First-principles data

At the GFN1-xTB (tight binding) level, B2NP (space group R3m) (+1.5% biaxial strain in the (0001) plane) shows a total energy per atom referenced to zero strain of 5.677 meV atom⁻¹ and a mean in-plane stress (negative in compression) of 6.669 GPa.
According to PET-OMAD-S (machine-learned potential), PbNb2O6 (space group R3) (+1% biaxial strain in the (0001) plane) has a total energy per atom referenced to zero strain of 1.663 meV atom⁻¹ and a mean in-plane stress (negative in compression) of 1.896 GPa.
According to EAM (force field), TaMo5 (space group P2/m) (-1.5% uniaxial strain along [010]) has a total energy per atom referenced to zero strain of 3.315 meV atom⁻¹ and an applied uniaxial stress (σ > 0 for tension) of -4.414 GPa.
According to DFT-PBE, In2GaAs3 (space group Cc) (+4.5% shear strain between [001] and [010]) has a total energy per atom referenced to zero strain of 5.304 meV atom⁻¹ and a shearing stress (τ) of 1.411 GPa.
At the PET-MAD-S 1.6 (machine-learned potential) level, Pt2Pd2GeSi (space group Cm) (+2.4% uniaxial strain along [010], other dimensions held) (remark: doubtful) shows a total energy per atom referenced to zero strain of 6.430 meV atom⁻¹ and an applied uniaxial stress (σ > 0 for tension) of 5.157 GPa.
At the SevenNet-0 (machine-learned potential) level, Ca2Cd2SbAsI2 (space group Fmm2) (+3.6% shear strain between [001] and [100]) shows a total energy per atom referenced to zero strain of -1.732 meV atom⁻¹ and a shearing stress (τ) of 0.037 GPa.
At the rigid-ion Morse (force field) level, double perovskite Ca2TiSiO6 (+3% biaxial strain in the (001) plane) shows a total energy per atom referenced to zero strain of 13.39 meV atom⁻¹ and a mean in-plane stress (negative in compression) of 6.530 GPa.
According to PET-MAD-S 1.6 (machine-learned potential), zinc-blende indium(III) antimonide (space group F-43m) (+0.5% uniaxial strain along [111]) has a total energy per atom referenced to zero strain of 0.240 meV atom⁻¹ and an applied uniaxial stress (σ > 0 for tension) of 0.397 GPa.
According to DFT-PBE, GST-225 (Ge2Sb2Te5) (space group Cm) (-1.5% uniaxial strain along [001]) has a total energy per atom referenced to zero strain of 1.370 meV atom⁻¹ and an applied uniaxial stress (σ > 0 for tension) of -0.920 GPa.
According to DFT-PBE, HgZnTe2 (space group R3m) (+2.4% biaxial strain in the (0001) plane, other dimensions held) has a total energy per atom referenced to zero strain of 9.857 meV atom⁻¹ and a mean in-plane stress (negative in compression) of 1.856 GPa.
At the PET-MAD-S 1.6 (machine-learned potential) level, In2Ga3As5 (space group R3m) (+3% biaxial strain in the (0001) plane) shows a total energy per atom referenced to zero strain of 16.58 meV atom⁻¹ and a mean in-plane stress (negative in compression) of 3.451 GPa.
According to PET-OMat-S (machine-learned potential), strontium nickel molybdate (Sr2NiMoO6) (space group Fm-3m) (+1% biaxial strain in the (001) plane) has a total energy per atom referenced to zero strain of 1.842 meV atom⁻¹ and a mean in-plane stress (negative in compression) of 2.319 GPa.
According to DFT-PBEsol, a sheet of WS2 (+1.5% uniaxial strain in its plane, at right angles to a shortest lattice vector, other dimensions held) has a total energy per atom referenced to zero strain of 3.276 meV atom⁻¹ and a uniaxial stress (tension positive) of 2.259 N/m.
According to DFT-PBEsol, zinc-blende aluminum arsenide (space group F-43m) (-3% biaxial strain in the (110) plane) has a total energy per atom referenced to zero strain of 19.44 meV atom⁻¹ and a mean in-plane stress (negative in compression) of -4.537 GPa.
At the DFT-PBE level, Al2PBi (space group R-3m) (-2.4% biaxial strain in the (0001) plane) (remark: doubtful: it includes the strain energy of another functional's geometry) shows a total energy per atom referenced to zero strain of 15.66 meV atom⁻¹.
According to DFT-PBEsol, LaYAl2O6 (space group I-42m) (-1.2% uniaxial strain along [110]) has a total energy per atom referenced to zero strain of 1.310 meV atom⁻¹ and an applied uniaxial stress (σ > 0 for tension) of -3.288 GPa.